Calculated properties

Crystal & Symmetry & Method & Remark & Excess enthalpy over a mechanical mixture of C2/m Na2Li2ZrO4 and C2/m Na2Li2ZrS4 [meV/atom] \\
\hline
Na2Li2ZrS2O2 & C2/m & AM05 & doubtful: it includes the strain energy of another functional's geometry & 47.24 \\
Na2Li2ZrSO3 & Cm & DFT (PBEsol) & doubtful: the cell and its end members may not have kept one structure & 24.61 \\